Calculated properties

## Mg2Pt9Sn in P4/mmm, neutral Pt vacancy (site 1 of 4), 24-atom cell
vdW-DF-cx results
DOS near EF (about ±0.4 eV): 0.706 states/eV per atom

## monoclinic tin silicide (SnSi7) in P21/m
DFT-LDA results
DOS near EF (about ±0.4 eV): 0.123 states/eV per atom